Task: estimate the HSE06 result for CrTl2F6(11-20) (P-3m1, trigonal) (d_slab = 8.7 Å).
Answer: net magnetic moment μ 0.22 Bohr magnetons per atom